Relaxed structures from a DFT study of the etch step (*Sb)2(*SbF)GaF → the surface without it + GaF(g) (GaF leaving; once the site has reacted with 1 F2) on bare GaSb(110)

They can include metastable forms and reference structures, such as a clean host or a free molecule. Learned potentials proposed many of the starting structures, and made any amorphous part.

A slab (FGa29Sb30), relaxed in r2SCAN+rVV10 with the first 24 atoms held:
60
Lattice="12.9496 0 0 0 12.209 0 0 0 25" pbc="T T F"
Sb 2.157 4.775 6.002
Sb 6.475 4.777 6
Sb 10.793 4.775 6.002
Sb 2.159 10.876 6
Sb 6.475 10.875 6.001
Sb 10.791 10.876 6
Ga 0 3.484 6.759
Ga 4.317 3.487 6.758
Ga 8.633 3.487 6.758
Ga 0 9.585 6.756
Ga 4.316 9.586 6.758
Ga 8.633 9.586 6.758
Sb 0 1.48 8.437
Sb 4.318 1.482 8.436
Sb 8.632 1.482 8.436
Ga 2.156 6.043 8.356
Ga 6.475 6.041 8.355
Ga 10.794 6.043 8.356
Sb 0 7.59 8.443
Sb 4.316 7.584 8.438
Sb 8.634 7.584 8.438
Ga 2.16 12.147 8.351
Ga 6.475 12.145 8.352
Ga 10.789 12.147 8.351
Sb 2.139 4.544 10.504
Ga 4.286 3.025 10.574
Ga 8.632 3.023 10.591
Ga 12.923 3.01 10.582
Sb 6.464 4.547 10.563
Sb 10.786 4.574 10.589
Ga 0.054 9.094 10.632
Ga 4.363 9.127 10.614
Ga 8.613 9.158 10.607
Sb 10.811 10.635 10.575
Sb 2.197 10.661 10.568
Sb 6.453 10.788 10.674
Sb 12.872 1.365 12.659
Sb 8.701 7.57 12.736
Sb 8.632 1.527 12.783
Ga 2.322 5.846 12.789
Ga 6.576 5.999 12.774
Ga 10.885 6.042 12.821
Sb 0.154 7.476 12.774
Sb 4.391 7.524 12.754
Ga 2.138 12.141 12.765
Ga 10.702 12.063 12.807
Sb 4.077 1.755 12.873
Ga 6.353 0.128 12.977
Ga 0.281 3.351 14.288
Ga 9.024 3.55 14.415
Ga 0.033 9.537 14.39
Ga 4.316 9.571 14.389
Ga 8.624 9.556 14.421
Sb 2.848 3.872 14.615
Sb 6.799 4.757 15.123
Sb 2.165 10.876 15.127
Sb 11.192 4.778 15.177
Sb 10.81 10.813 15.163
Sb 6.457 10.858 15.194
F 7.724 6.343 15.837
